Compound & Symmetry & Functional & Single-crystal elastic constant C44 [GPa] & Voigt-Reuss-Hill Poisson ratio ν_VRH & Speed of sound (longitudinal, polycrystalline) [km/s] & Polycrystalline transverse sound velocity [km/s] & θD^el [K] \\
\hline
ordered Sn0.5Si0.5AlO3 & R3 & MACE-MPA-0 (machine-learned potential) & 37.00 & 0.341 & 7.260 & 3.565 & 549.4 \\